Formula; Space group; Theory; Result
AgGeF5; No. 15; r2SCAN; "2p orbital population per F atom (occupied states) 5.6; fluorine 2p band centre (filled states only, valence band top at zero) -4.33 eV"
AuAsTe; No. 46; r2SCAN+rVV10; "5d orbital population per Au atom (occupied states) 9.5; gold 5d band centre (filled states only, Fermi level at zero) -4.91 eV; 4s orbital population per As atom (occupied states) 1.9; arsenic 4s band centre (filled states only, Fermi level at zero) -10.92 eV; 4p orbital population per As atom (occupied states) 3.4; arsenic 4p band centre (filled states only, Fermi level at zero) -3.51 eV"